| compound | symmetry | case | functional | remark | result | experiment |
|---|---|---|---|---|---|---|
| Be2SnSiP4 | I-4 | Au substituting for Be (site 1 of 2), 1 in 10 | HSE06 | - | calculated widest band gap in the vicinity of the Fermi level 0.977 eV; calculated E_gap (HOMO-LUMO) 0.000 eV; net spin magnetic moment per cell 1 μ_B; largest atomic spin magnetic moment 0.123 μ_B | - |
| BaP2Pd8 | No. 12 | - | HISS | - | calculated energy band gap 0.0 eV | - |
| AgSn4 (101) surface | No. 125 | 4.4 Å slab | PET-MAD-S 1.6 (machine-learned potential) | - | surface formation energy 0.4 J/m2 | - |
| As4Ca3Cu2Mg2 | No. 164 | - | LDA | - | calculated widest band gap in the vicinity of the Fermi level 0.336 eV; calculated E_gap (HOMO-LUMO) 0.336 eV | - |
| Ge4Zr5 | No. 193 | Sc_{Zr} (8-fold site), site fraction 1/20 | optB88-vdW | doubtful: it includes the strain energy of another functional's geometry | ΔE_sub 0.2 eV | - |
| BaCuGa2Pd | No. 67 | Ni_{Pd}, site fraction 1/6 | PBEsol | - | mean density of states in a window of roughly ±0.4 eV centred on EF 0.559 states/eV per atom | - |
| CY2 electride | No. 166 | - | HSE06 | - | calculated energy band gap 0.0 eV | band gap = 0 eV (metallic, no gap) |
| NiRh7 | No. 71 | - | r2SCAN | - | calculated energy band gap 0.0 eV | - |